First-principles data

Crystal  Space group  Functional  Electrical resistivity along the a axis at 300 K [uOhm cm]  Resistivity ρ$_{c}$ at T = 300 K [uOhm cm]
Li$_{3}$Al$_{2}$ intermetallic  R$\bar{3}$m, No. 166  DFT (r2SCAN)  9.8  12